Calculated properties

Within DFT (PBEsol), neutral interstitial copper in YSc₂AlO₆ (space group R3) (40-atom cell) is found to have a total magnetization of the cell of 1 μB and a largest local magnetic moment (spin contribution) of 0.133 μB.
Within r2SCAN meta-GGA, neutral copper on the scandium site in ScCu₄Al (space group F4̄3m) (24-atom cell) is found to have a mean outward relaxation of the nearest neighbours around the defect of -0.067 angstrom and a max. displacement of host atoms of 0.219 angstrom.
Si substituting for Ga (site 2 of 2) in Ag12Ga3Sn (space group P4/mmm) (1 in 6) was studied in r2SCAN meta-GGA, where its doped-site bond distance d_avg, averaged over the 12 nearest neighbours equals 2.874 angstrom and its volume change per atom equals -0.054 %.
A 2D sheet of CuZnBi (space group Cmcm) (2 layers) was studied in DFT-LDA, where its mean density of states in a window of roughly ±0.2 eV centred on E_F equals 0.262 states/eV per atom.
Within DFT (PBEsol), a (010) slab of GaAlAsSb (space group Pmm2) (14.6 Å film) is found to have a valence band maximum below the vacuum level of 4.70 eV.
Lead on the aluminum site in Ti₃Al (space group I4/mmm) (1 in 9) was studied in r2SCAN meta-GGA, where its ΔE_sub equals 0.62 eV.
Within r2SCAN meta-GGA, a (100) slab of Nb₂W₂Mo₃ (space group C2/m) (14.9 Å film) is found to have a mean density of states in a window of roughly ±0.2 eV centred on E_F of 0.646 states/eV per atom.
Within r2SCAN+D3(BJ), a (100) slab of Na₂TlPO₄ (space group I4̄2m) (14.1 Å film) is found to have a valence band maximum below the vacuum level of 5.95 eV.
InAl₄N₂P₃ (space group R3m) was studied in SevenNet-l3i5 (machine-learned potential), where its lowest optical phonon frequency at Γ (imaginary shown as negative) equals 51.77 cm⁻¹.
A neutral Ag vacancy (next to 4 Ag, 8 Ba and 2 Pd) in Ba6PdAg5 (space group C2/m) (36-atom cell, from the pure elements) was studied in DFT (PBEsol), where its E_form equals 0.38 eV.
As substituting for S (site 5 of 6) in WVS3Te (space group P3m1) (1 in 18) was studied in r2SCAN+D3(BJ), where its ΔE_sub equals 1.63 eV.
Within DFT (PBEsol), aluminum on the gallium site (site 5 of 8) in Ga₈P₂As₅Sb (space group Pm) (1 in 16) is found to have a ΔE_sub of -0.23 eV.